| crystal | symmetry | case | method | calculated energy gap [eV] |
|---|---|---|---|---|
| MgHfO3 (magnesium hafnium oxide) | R-3 | - | DD-r²SCANH with spin-orbit coupling | 8.1 |
| Ag2HgSiTeSe3 | Cm | - | HSE06 | 0.8 |
| TiSn2O6 (titanium tin oxide) | P4_2/mnm | - | an optimally tuned hybrid with spin-orbit coupling | 4.0 |
| ScInS3 | I41/amd | - | HSE06 | 2.4 |
| Cu2InBSe4 | I-4 | - | DD-RSH-CAM with spin-orbit coupling | 2.0 |
| KZnAs (potassium zinc arsenide) | P6_3/mmc | - | r²SCAN+rVV10 | 0.9 |
| Ba6Y2Ga4O15 | P2/c | - | HSE06 | 5.4 |
| zinc-blende BePo | - | start: r²SCAN | GW (G0W0 from r²SCAN) | 2.6 |